{"compound": "bare Si(100) slab with p(2×2) dimer buckling", "system": "surface Si atom (bonded to 3 Si, and to Cl of the adsorbate; 0.3 Å below the adsorbate-free surface's top heavy atom; one of 2 alike) beside reacted HfCl4 (split into Cl2Hf (on Si) and 2 × Cl (on Si)), coverage 0.85 per nm²", "method": "r2SCAN ΔSCF on r2SCAN+rVV10 geometries", "remark": "its lab check passed, but had no case like this; other products may be lower", "silicon 2p3/2 ionisation energy referred to the adsorbate-free surface's vacuum level after calibration against a single measured line [eV]": 105.08, "Si 2p3/2 binding energy shift relative to the substrate peak [eV]": 0.84, "initial-state term of ΔE_B(Si 2p3/2) relative to the substrate line [eV]": 0.66, "ΔBE_final(Si 2p3/2) vs. substrate peak [eV]": 0.18}
{"compound": "WCl5 adsorbed on the bare (110) facet of Mo", "system": "coverage 0.89 per nm², intact", "method": "r2SCAN+rVV10", "remark": "this method missed its lab check; at best metastable, as a reacted form is lower in r2SCAN+rVV10", "E_slab+ads − E_slab − E_ads,free [eV]": -6.05}